Computed values

Nb3W2Mo4 [No. 139] / r2SCAN meta-GGA / magnetic moment: 0.0 μB/atom
Ba3H5I [No. 187] / r²SCAN+rVV10 / formation energy: -0.9 eV/atom
Sm3BiO6 [Ia-3] / r2SCAN meta-GGA / bulk modulus: 137 GPa
In2GeSe4 [No. 23] / r²SCAN+rVV10 / bulk modulus: 21 GPa
AgHf14ZrO32 [No. 1] / PBE0 / calculated band gap: 2.7 eV
Ba3LaO4 [No. 166] / r2SCAN meta-GGA / magnetic moment: 0.0 μB/atom
CaCu3Mn3RuO12 [No. 148], (02-21) slab / r2SCAN meta-GGA / surface energy: 1.3 J/m2
orthorhombic GeS [Pnma] / r²SCAN+rVV10 / density: 4.12 g/cm³ / energy above competing phases: 20 meV/atom / cohesive energy: 3.85 eV/atom [measured: density 4.24 g/cm³ (orthorhombic), cohesive energy 715 kJ/mol (heats of formation)]